Calculated properties

[Tersoff (force field)] monoclinic ordered Ge0.3Si0.7 in Cm: volume = 21 Å³ per atom
[PBE+D3(BJ)] nevskite (BiSe) in P-3m1, -1.6% (0001) biaxial strain: lattice constant a = 4.150 Å, lattice constant c = 23.06 Å, density = 8.342 g/cm³, mean distance to the nearest neighbour = 2.920 Å, shortest distance from Se to its first shell of neighbours = 2.856 Å, longest distance from Se to its first shell of neighbours = 3.074 Å [experiment: unstrained BiSe (P-3m1): a = 5.99 Å (298 K); unstrained BiSe (hexagonal, P-3m1): density 8.4 g/cm³]